Task: estimate the HISS result for interstitial hydrogen close to the interface of o-Hf0.5Zr0.5O2(100) with amorphous SiO2 (on the a-SiO2 side, 0.9 Å from interface 1, bonds: 1 O at charge +1, 1 Si at charge -1) (remark: one site in one model; the same calculation in HSE06 missed its lab check).
Answer: transition level above valence band of orthorhombic Hf0.5Zr0.5O2 (+1/-1) 4.73 eV

Task: estimate the r²SCAN+rVV10 result for AlCl3 adsorbed on a clean amorphous InGaZnO4 surface (non-dissociative adsorption, θ = 0.86 nm⁻²) (remark: not checked against measurements; one small patch, and a learned potential made the glass).
Answer: adsorption energy (against half a free Al2Cl6 molecule) -3.19 eV

Q: What does r²SCAN+rVV10 give for acetylacetone (enol) adsorbed on bare NiSi(010), in the setting Pnma, whose b is the shortest axis (coverage 0.89 per nm², intact) (remark: the thin slab distorts; the surface is metastable, as it has a lower form)?
A: The shortest bond from adsorbate C to surface Ni is 2.16 Å, the shortest bond from adsorbate C to surface Si is 1.97 Å and the shortest bond from adsorbate O to surface Si is 1.80 Å.

Q: What does rev-vdW-DF2 give for an ordered monolayer of the phosphonic acid C10H6F17O3P (R-PO(OH)2 → RPO3H* + H*, R = 1H,1H,2H,2H-perfluorodecyl, H* on a surface anion) on bare (111) surface of Cu2O (molecules packed at 1.61 per nm², 1 to a cell) (remark: this kind of calculation missed its lab check; such tilts were far too large; a non-stoichiometric surface may be more stable; protons moved, so the layer isn't quite the equation's product; includes a rearrangement of the surface)?
A: The tilt of the tails from the surface normal is 71 degrees.